Computed values

compound & space group & case & expt. & functional & remark & electron effective mass [m₀] \\
\hline
Zn5STe4 & R3m & - & - & DFT (PBE) & - & 0.10 \\
wurtzite CdTe & P63mc & - & CdTe (zincblende, F-43m): electron mass 0.11 m_e (300 K) & DFT (PBE) & - & 0.06 \\
Na3RbF4 & Imma & Imma order with 50% unlike pairs & - & DFT (LDA) & - & 0.54 \\
cadmium tin oxide (CdSnO₃) & R32 & +1.5% biaxial strain in the (0001) plane & - & DFT (r2SCAN) & - & 0.18 \\
orthorhombic PbCl₂ & - & +4.5% biaxial strain in the (001) plane & - & DFT (PBEsol) & doubtful & 1.00 \\
GaAl7N8 & P3m1 & - & - & DFT (PBEsol) & - & 0.31 \\
CdGePb2O4 & I4mm & - & - & r2SCAN+rVV10 & - & 1.66 \\
ordered Cs₁.₅K₀.₅AgBi & Pm & - & - & RPBE & - & 0.20 \\
thallium copper hafnium selenide (TlCu₃HfSe₄) & P4̄3m & - & - & DFT (PBEsol) & doubtful & 0.34 \\
ScAlN2 & Cm & - & - & PW91 & - & 1.03 \\
cadmium mercury fluoride (Cd₂HgF₆) & P3̄m1 & -1.5% biaxial strain in the (0001) plane & - & DFT (LDA) & - & 0.36 \\
cadmium platinum hydride (CdPtH₆) & R3̄ & - & - & DFT (PBE) & - & 0.32 \\
Zr3TiS8 & Amm2 & - & - & DFT (PBE) & - & 0.21 \\
barium strontium hafnium oxide (Ba₂SrHf₃O₉) & Pmm2 & - & - & DFT (PBEsol) & - & 0.47 \\
Y3In2Al2GaN8 & Cm & +1.2% uniaxial strain along [100] & - & DFT (PBEsol) & - & 0.53 \\
ordered Ge₂.₅Si₀.₅N₄ & R3̄m & - & - & DFT (r2SCAN) & - & 0.39 \\
chalcopyrite MgSiP2 & I-42d & - & - & DFT (LDA) & - & 0.34 \\
sodium bromide (NaBr) & Cmcm & - & - & DFT (PBE) & - & 0.33 \\
ordered AgTa₀.₅Nb₀.₅O₃ & R3 & -1% biaxial strain in the (0001) plane & - & DFT (PBEsol) & - & 0.56 \\
magnesium cadmium zinc oxide (MgCd₂Zn₃O₆) & C222 & +1% biaxial strain in the (010) plane, other dimensions held & - & PBEsol+D3 & - & 0.12 \\
yttrium scandium indium nitride (Y₂Sc₄InN₇) & Cm & -1.5% uniaxial strain along [100] & - & DFT (LDA) & - & 0.34 \\
MoSSe & P6̄m2 & -1% uniaxial strain along [11-20] & - & DFT (LDA) & doubtful & 0.51 \\
ZnGeO3 & R3c & on the lattice of ZnSnO3 & - & DFT (PBEsol) & - & 0.13 \\
Pb5SeTe4 & I4/mmm & - & - & DFT (PBEsol) & - & 0.15 \\